We ran HSE06 on r2SCAN geometries on an In atom (bonded to 6 O at 2.11 to 2.24 Å) in a-InGaZnO4 (low density, 5.53 g/cc) (pristine structure from quench run 8) (remark: such values missed their lab check, which had only other elements; a learned potential made the glass) and found that its C_Q(¹¹⁵In) is 155 MHz.
We ran HSE06 on r2SCAN geometries on an In atom (bonded to 6 O at 2.11 to 2.29 Å) in a-In–Ga–Zn–O with cation ratio In:Ga:Zn = 3:1:1 (pristine structure from quench run 4) (remark: such values missed their lab check, which had only other elements; a learned potential made the glass) and found that its C_Q(¹¹⁵In) is 138 MHz.
When an In atom (bonded to 7 O at 2.13 to 2.63 Å) in a-In–Ga–Zn–O with cation ratio In:Ga:Zn = 10:1:1 (pristine structure from quench run 4) is calculated with HSE06 on r2SCAN geometries (remark: such values missed their lab check, which had only other elements; a learned potential made the glass), the C_Q(¹¹⁵In) is 178 MHz.
When an In atom (bonded to 6 O; 2.54 Å from the defect) at interstitial H (charge +1; as a hydroxyl; nearest metals Ga at 2.4 Å, In at 2.5 Å, Zn at 2.6 Å, In at 2.6 Å and Zn at 3.0 Å) in amorphous In-Ga-Zn oxide (In:Ga:Zn = 2:1:1) is calculated with LAK on r2SCAN geometries (remark: such values missed their lab check, which had only other elements; a learned potential made the glass; the sign means little, as η is near 1), the C_Q(¹¹⁵In) is -208 MHz.
We ran r2SCAN with semicore states on an In atom (bonded to 5 O at 2.13 to 2.20 Å) in amorphous In-Zn oxide (In:Zn = 2:1) (defect-free, quenched sample 1) (remark: such values missed their lab check, which had only other elements; a learned potential made the glass) and found that its C_Q(¹¹⁵In) is 302 MHz.
When an In atom (bonded to 4 O; to 5 O without the defect; 2.54 Å from the defect) at an O vacancy holding one H (charge +1; as H on metal; the missing O was bonded to 2 In and 2 Zn; nearest metals Zn at 2.0 Å, In at 2.3 Å, Zn at 2.4 Å, In at 2.5 Å and Zn at 2.9 Å) in a-In–Ga–Zn–O with cation ratio In:Ga:Zn = 5:1:6 is calculated with r2SCAN meta-GGA (remark: such values missed their lab check, which had only other elements; a learned potential made the glass), the C_Q(¹¹⁵In) is 353 MHz and the EFG asymmetry parameter η is 0.29.